Calculated properties

Si_Sc–V_Sc defect complex in orthorhombic scandium monosilicide (ScSi) (Cmcm) was studied in RPBE (remark: the same calculation in r2SCAN missed its lab check on diffusion in compounds; its lowest form is 2 × Sc vacancy plus Si interstitial; a lower path may exist), where its energy barrier for migration in the a direction, Em equals 1.57 eV, its sum of defect formation energy and migration barrier along a, stoichiometric crystal at 300 °C equals 5.96 eV, its migration barrier along the a axis relative to the lowest metastable state on the path equals 1.51 eV, its activated-state energy for defect transport in the a direction, measured from the unreconstructed structure equals 1.56 eV, its activation energy for migration along [010] equals 1.85 eV and its E_f + Em for diffusion along [010], stoichiometric crystal at 300 °C equals 6.25 eV.